{"compound": "InSb", "space_group": "F4̄3m", "system": "pure shear stress on the (111) plane in the [112̄] direction", "method": "DFT (r2SCAN)", "distance between the In-Sb neighbours that the load stretches most (at 17.5% shear strain) [Å]": 2.875, "distance between the In-Sb neighbours that the load stretches most (at 21% shear strain) [Å]": 2.881, "distance between the In-Sb neighbours that the load stretches most (at 24.5% shear strain) [Å]": 2.889, "distance between the In-Sb neighbours that the load stretches most (at 28% shear strain) [Å]": 2.896, "distance between the In-Sb neighbours that the load stretches most (at 31.5% shear strain) [Å]": 2.901, "distance between the In-Sb neighbours that the load stretches most (at 35% shear strain) [Å]": 2.907}